Computed values

Task: estimate the r2SCAN+D4 result for Zr2TiS6 (P-31m, No. 162).
Answer: formation energy -1.69 eV/atom

Task: estimate the r²SCAN result for EuMo2Al4 (I4/mmm, No. 139).
Answer: formation energy -0.30 eV/atom

Task: estimate the r2SCAN+rVV10 result for Ba2ZnBiN (P21/m, No. 11).
Answer: formation energy -0.72 eV/atom

Q: What does r²SCAN give for cesium aluminum molybdate (CsAlMo2O8) (P-3, No. 147)?
A: The formation energy is -2.45 eV/atom.

Measurements on Se (amorphous, vitreous) find a formation enthalpy of 5 kJ/mol (298 K).
Q: What does GGA-PBE give for Se (Pm-3m)?
A: The formation energy is 0.18 eV/atom.

Q: What does r2SCAN+rVV10 give for CsTlPdF6 (F-43m, No. 216)?
A: The formation energy is -2.09 eV/atom.

Task: estimate the r²SCAN result for Hf2TiN4 (Imma, No. 74).
Answer: formation energy -1.74 eV/atom

Q: What does r²SCAN give for Nb5Ir13Pd2 (I4/mmm)?
A: The formation energy is -0.61 eV/atom.

Q: What does GGA-PBE give for Zr2WB3 (Cmcm)?
A: The formation energy is -0.64 eV/atom.

Q: What does r2SCAN+rVV10 give for BaBiAlS4 (P21/c)?
A: The formation energy is -1.28 eV/atom.

Q: What does r2SCAN+rVV10 give for NiSnF6 (R-3, No. 148)?
A: The formation energy is -2.59 eV/atom.

Task: estimate the r2SCAN+U result for ZnMn4O5 (P3m1, No. 156).
Answer: formation energy -1.89 eV/atom

Q: What does r²SCAN give for PbCdTeO6 (P312)?
A: The formation energy is -1.10 eV/atom.

Task: estimate the r²SCAN result for MoAl2 (P6222, No. 180).
Answer: formation energy -0.17 eV/atom

Task: estimate the r2SCAN+U result for FrPb2FeO6 (Pm, No. 6).
Answer: formation energy -1.29 eV/atom

Task: estimate the GGA-PBE result for Cs2NaEuCl6 (Fm-3m).
Answer: formation energy -2.04 eV/atom

Experiment gives CrF3 (R-3c) a formation enthalpy of -1173 kJ/mol, or -3.039 eV/atom (298 K).
Q: What does GGA-PBE give for chromium(III) fluoride (CrF3) (R-3c, No. 167)?
A: The formation energy is -2.65 eV/atom.

Task: estimate the r²SCAN result for Cs2LiMnH6 (P-3m1, No. 164).
Answer: formation energy -0.30 eV/atom

Q: What does r²SCAN give for Mn2CoH7 (R-3m)?
A: The formation energy is -0.07 eV/atom.

Q: What does r²SCAN give for KBaIr2Ge6 (P4mm, No. 99)?
A: The formation energy is -0.36 eV/atom.

Task: estimate the r2SCAN+rVV10 result for Li3LaSb2 (P-3m1, No. 164).
Answer: formation energy -1.02 eV/atom

Q: What does r²SCAN give for CaH(NH2) (I41md, No. 109)?
A: The formation energy is -0.63 eV/atom.

Q: What does r2SCAN+rVV10 give for LiAg2DyCl6 (R3, No. 146)?
A: The formation energy is -1.75 eV/atom.

Task: estimate the r²SCAN result for GdMgCu (P-62m).
Answer: formation energy -0.17 eV/atom

Task: estimate the HSE result for RbVMoCl6 (P3m1, No. 156).
Answer: formation energy -1.64 eV/atom

Q: What does r2SCAN+rVV10 give for NaAs2F7 (Pnnm, No. 58)?
A: The formation energy is -2.42 eV/atom.

Q: What does HSE give for LiPdF3 (R3c, No. 161)?
A: The formation energy is -2.04 eV/atom.

Q: What does HSE give for KNaSO4 (I-4, No. 82)?
A: The formation energy is -1.87 eV/atom.

Task: estimate the r²SCAN result for zinc disulfate (ZnS2O7) (P21/c, No. 14) (treated as non-magnetic).
Answer: formation energy -1.42 eV/atom

Q: What does r²SCAN give for ThHfPt2 (Pnma, No. 62) (treated as non-magnetic)?
A: The formation energy is -1.23 eV/atom.

Task: estimate the r²SCAN result for TaFeGe (Amm2, No. 38).
Answer: formation energy -0.27 eV/atom

Q: What does r2SCAN+U give for CdMn4O5 (I-4, No. 82)?
A: The formation energy is -1.81 eV/atom.